{"compound": "NaO3P", "space_group": "#160", "method": "r²SCAN", "remark": "doubtful: it includes the strain energy of another functional's geometry", "ΔHf [eV per atom]": -2.12, "observed": "NaO3P (phase not stated): formation enthalpy -288.6 kcal/mol (298 K)"}
{"compound": "MgMnS2", "space_group": "#12", "system": "shear strain of +2.25% between the [001] and [010] directions", "method": "HSE06", "maximum local spin moment [μ_B]": 4.436}